Computed values

beta-gallium(III) oxide, substitutional Hf impurity at the Ga site neighboring a substitutional Fe impurity at the Ga site, charge +1, spin 5/2, on the Ga site with 6 O at a mean 2.00 Å and the Ga site with 6 O at a mean 2.00 Å, about C1 symmetry, nucleus: Fe with 6 O at 1.92 to 2.18 Å, part of the defect and with the most spin by PBEsol on HSE06 geometries (remark: transition-metal guests' couplings missed their lab check; the orbital term is left out, and may be large) → isotropic component of the ⁵⁷Fe A tensor -16.5 MHz, ⁵⁷Fe dipolar hyperfine parameter A_dip (A∥ = A_iso + 2A_dip) 0.17 MHz